With DFT (PBEsol), we obtain for InAl3BN5 in Cm (remark: doubtful) a hole mass (harmonic mean over directions) of 1.019 m_e. Calculations on Mo4IrRhCu2 in P4/mmm (-4.5% biaxial strain in the (001) plane) with r2SCAN meta-GGA yield a volume of 13 Å³/atom. With HSE06+BSE, we obtain for MnTcF6 in Fm-3m (spins alternating (001) planes) a binding energy of the lowest direct exciton of 2.051 eV. With DFT (PBEsol), we obtain for BaCaMnO4 in I4mm (remark: doubtful) an electron effective mass of 0.40 m_e. Calculations on AgLiWO4 in I-4 with WC yield an electron effective mass of 0.68 m_e. Calculations on Mg2ZnSb2 in P3m1 with DFT (PBEsol) yield a bulk modulus of 49 GPa. Calculations on Zr3FeSe6 in R-3 with N12 (remark: doubtful) yield a formation energy of -1.1 eV/atom. Calculations on CoPd5 in R32 (at 12 GPa) with MS-PBEl yield a density of states within about 0.2 eV of the Fermi level of 1.173 states/eV per atom, a spin polarisation near the Fermi level of -70.83 % and a largest spin moment on one atom of 2.299 μB.